First-principles data

formula; space group; functional; lowest direct quasiparticle bandgap at the QSGW level [eV]
RbK2LiGe3Si; Pmn2_1, #31; QSGW; 2.88
AgMg2Ga2NOF12; Cm; QSGW; 8.07
Al2WO6; P4_2/mnm, #136; QSGW; 4.63
Cs4LiInSn3; P1, #1; QSGW; 1.44
CsK2As; Fm-3m, #225; QSGW; 2.37
KNa2BiO4; P2/c; QSGW; 4.57